Task: estimate the r²SCAN result for Pt on Al's site in wurtzite AlN (space group P63mc) (neutral, 3 unpaired electrons).
Answer: Pt-N bond length (4 nearest N atoms) 2.10 Å and k_stretch(Pt–N) for the 4 nearest N atoms 6.9 eV/Å²